With ωB97M-V//PBE0-D3(BJ), we obtain for the gas-phase reaction W(O)Me4 → W(O)Me3 + Me a Gibbs energy of reaction at 700 K and 1 bar of 66 kJ/mol.